When CdHg6Se3Te4 (R3m) is calculated with PET-OMat-S (machine-learned potential), the shear modulus (VRH average) is 13.86 GPa, the E_Hill is 36.81 GPa, the C11 is 58.31 GPa, the C12 is 25.18 GPa, the C13 is 23.06 GPa and the C33 is 61.48 GPa. We ran SevenNet-l3i5 (machine-learned potential) on HfSn3O8 (P-42m) and found that its mean atomic volume is 12 Å3/atom.